Simulation summary

Calculations on Bi3CoSr8N3 in P4/mmm with r2SCAN+rVV10 yield a bulk modulus B_0 of 48 GPa.
Calculations on ScPdB in Fmmm with r2SCAN yield a crystallographic density D_x of 6.73 g/cm^3, an E_hull (compound itself excluded from the hull) of 89 meV per atom, a cohesive energy of the solid of 5.59 eV atom⁻¹ and a density of states at the Fermi level of 0.30 per eV per atom.
With r2SCAN, we obtain for Fe2Ti3N2 in I4/mmm a calculated band-gap energy of 0.00 eV.
With r2SCAN+rVV10, we obtain for AgSc2O6P in P-1 a crystallographic density D_x of 4.50 g/cm^3, an E_hull (compound itself excluded from the hull) of 115 meV per atom and a cohesive energy of the solid of 6.05 eV atom⁻¹.